According to r2SCAN-D4//PBE0-D3(BJ), the gas-phase reaction Si(OH)(OtBu)3 → Si(OH)2(OtBu)2 + Me2C=CH2 (remark: not checked against measurements) has a ΔH(298 K) of reaction of 65.3 kJ mol⁻¹.
According to r2SCAN-D4//PBE0-D3(BJ), the gas-phase reaction SiMe2(OMe)2 + NH3 → SiMe(NH2)(OMe)2 + CH4 has a ΔH(298 K) of reaction of -66.5 kJ mol⁻¹.
At the ωB97M(2)//PBE0-D3(BJ) level, the gas-phase reaction SiH3CH2CHCH2 → CH2CCH2 + SiH4 (remark: not checked against measurements) shows an enthalpy change for the reaction at 298 K of 158.7 kJ mol⁻¹.
At the PW6B95-D3(BJ)//ωB97X-D3(BJ) level, the oxidative addition reaction CuCl + CH₃CH₂I → Cu(C₂H₅)ClI in the gas phase (remark: the same calculation in ωB97M-V missed its lab check on transition metals' reaction enthalpies; a species has a lower, rearranged form; a species is a high-lying triplet, not what would really form) shows a molar reaction enthalpy Δ_rH at T = 298 K of 43.7 kJ mol⁻¹.
According to r2SCAN-D4//PBE0-D3(BJ), the gas-phase reaction Ge(vinyl)4 → GeH(vinyl)3 + C2H2 (remark: not checked against measurements) has a ΔH(298 K) of reaction of 175.9 kJ mol⁻¹.
At the optB88-vdW//PBE0-D3(BJ) level, the gas-phase reaction Ru(CH3)Cp(CO)2 → Ru(CH3)Cp(CO) + CO (remark: the same calculation in ωB97M-V missed its lab check) shows an enthalpy change for the reaction at 298 K of 221.5 kJ mol⁻¹.
According to CCSD(T)//ωB97X-D3(BJ), MoOF₄ + SiH₄ → Mo(SiH₃)(OH)F₄ (addition, gas phase) (remark: not checked against measurements; a species has a lower, rearranged form) has a molar reaction enthalpy Δ_rH at T = 298 K of 116.9 kJ mol⁻¹.
At the PW6B95-D3(BJ)//ωB97X-D3(BJ) level, the silylation channel of the gas-phase ZrF₄ + Si₂H₆ reaction leading to Zr(SiH₃)F₃ + SiH₃F (remark: not checked against measurements) shows a molar reaction enthalpy Δ_rH at T = 298 K of 97.1 kJ mol⁻¹.
According to optB88-vdW//PBE0-D3(BJ), the gas-phase reaction Pt(CH3)2(CO)2 → Pt(CH3)2(CO) + CO (remark: not checked against measurements) has an enthalpy change for the reaction at 298 K of 138.3 kJ mol⁻¹.
At the ωB97M(2)//PBE0-D3(BJ) level, the gas-phase reaction Al(CH3CH(CH2)CH3)2(acac) → Al(CH3CH(CH2)CH3)(acac)(CH3) + CH3CHCH2 (acac: acetylacetonate) (remark: not checked against measurements) shows an enthalpy change for the reaction at 298 K of 82.0 kJ mol⁻¹.
At the r2SCAN-D4//PBE0-D3(BJ) level, the gas-phase reaction Cu(Me-amd) + H2O → Cu(OH) + HMe-amd (Me-amd: N,N'-dimethylacetamidinato) (remark: not checked against measurements) shows a ΔH(298 K) of reaction of 36.4 kJ mol⁻¹.
According to ωB97M-V//PBE0-D3(BJ), the gas-phase reaction Cu(Me-amd) → Cu + Me-amd (Me-amd: N,N'-dimethylacetamidinate) (remark: not checked against measurements) has an enthalpy change for the reaction at 298 K of 258.9 kJ mol⁻¹.
At the ωB97M-V//ωB97X-D3(BJ) level, the gas-phase abstraction Ru(EtCp)2 + CH3 → Ru(cyclo[C(CHCH3)CHCHCHCH])(EtCp) + CH4 (remark: this method missed its lab check on transition metals' reaction enthalpies) shows a molar reaction enthalpy Δ_rH at T = 298 K of -59.9 kJ mol⁻¹, a free enthalpy of reaction Δ_rG at 100 °C and 1 bar of -63.3 kJ mol⁻¹, a free enthalpy of reaction Δ_rG at 200 °C and 1 bar of -63.9 kJ mol⁻¹, a free enthalpy of reaction Δ_rG at 300 °C and 1 bar of -64.5 kJ mol⁻¹ and a free enthalpy of reaction Δ_rG at 400 °C and 1 bar of -65.0 kJ mol⁻¹.
At the PBE0-D3(BJ)//ωB97X-D3(BJ) level, the gas-phase reaction Zr(N(CH3)2)4 + cyclo[CH2SiH2CH2SiH2] → Zr(CH2SiH2CH2SiH2N(CH3)2)(N(CH3)2)3 (second reactant: a molecular model of a carbosilane ring of two Si; surface modeled: a low-k organosilicate) (remark: not checked against measurements; the new group bends back onto the metal, which a surface may not allow) shows a molar reaction enthalpy Δ_rH at T = 298 K of -77.2 kJ mol⁻¹.
According to ωB97M-V//PBE0-D3(BJ), the gas-phase reaction GaI3 + NH3 → GaI2(NH2) + HI (remark: not checked against measurements) has a ΔH(298 K) of reaction of 75.4 kJ mol⁻¹, a reaction free energy at 298 K and 1 bar of 71 kJ mol⁻¹, a reaction free energy at 500 K and 1 bar of 66 kJ mol⁻¹ and a reaction free energy at 700 K and 1 bar of 61 kJ mol⁻¹.
According to CCSD(T)//PBE0-D3(BJ), the gas-phase reaction Hf(MeCp)2Me(OMe) + NH3 → Hf(MeCp)2(NH2)(OMe) + CH4 (remark: not checked against measurements) has a ΔH(298 K) of reaction of -92.0 kJ mol⁻¹.
According to PW6B95-D3(BJ)//ωB97X-D3(BJ), the gas-phase abstraction WH2Cp2 + NH2 → WHCp2 + NH3 (remark: the same calculation in ωB97M-V missed its lab check on transition metals' reaction enthalpies; strong spin-orbit coupling is left out) has a molar reaction enthalpy Δ_rH at T = 298 K of -139.0 kJ mol⁻¹.
According to PBE0-D3(BJ), the gas-phase reaction TeHEt → TeH2 + C2H4 (remark: not checked against measurements) has a ΔH(298 K) of reaction of 108.0 kJ mol⁻¹ and a ΔrS(298 K, 1 bar) of 132 J/(mol K).
According to r2SCAN-D4//PBE0-D3(BJ), the gas-phase reaction BiH2(NiPr2) → BiH + HNiPr2 (remark: not checked against measurements; spin-orbit coupling is treated only roughly) has a ΔH(298 K) of reaction of -34.9 kJ mol⁻¹.
At the PBE0-D3(BJ) level, the gas-phase reaction SiHMe(OEt)2 + NH3 → SiHMe(NH2)(OEt) + EtOH (remark: not checked against measurements) shows a ΔH(298 K) of reaction of 44.6 kJ mol⁻¹ and a ΔrS(298 K, 1 bar) of 28 J/(mol K).
At the ωB97M-V//ωB97X-D3(BJ) level, the gas-phase silylation TiF4 + SiH4 → Ti(SiH3)F3 + HF (remark: not checked against measurements) shows a molar reaction enthalpy Δ_rH at T = 298 K of 191.2 kJ mol⁻¹, a free enthalpy of reaction Δ_rG at 100 °C and 1 bar of 182.0 kJ mol⁻¹, a free enthalpy of reaction Δ_rG at 200 °C and 1 bar of 179.7 kJ mol⁻¹, a free enthalpy of reaction Δ_rG at 300 °C and 1 bar of 177.1 kJ mol⁻¹ and a free enthalpy of reaction Δ_rG at 400 °C and 1 bar of 174.5 kJ mol⁻¹.
According to r2SCAN-D4//PBE0-D3(BJ), the gas-phase reaction WOF4 → WOF3 + F has an enthalpy change for the reaction at 298 K of 553.6 kJ mol⁻¹.
According to CCSD(T)//PBE0-D3(BJ), the gas-phase reaction SiH3(NiPr2) → SiH2 + HNiPr2 (remark: not checked against measurements) has a ΔH(298 K) of reaction of 261.0 kJ mol⁻¹.
At the ωB97M-V//PBE0-D3(BJ) level, the gas-phase reaction NbO(NMe2)3 → Nb(O)H(NMe2)2 + MeN=CH2 (remark: not checked against measurements) shows a ΔH(298 K) of reaction of 179.6 kJ mol⁻¹, a reaction free energy at 298 K and 1 bar of 127 kJ mol⁻¹, a reaction free energy at 500 K and 1 bar of 89 kJ mol⁻¹ and a reaction free energy at 700 K and 1 bar of 52 kJ mol⁻¹.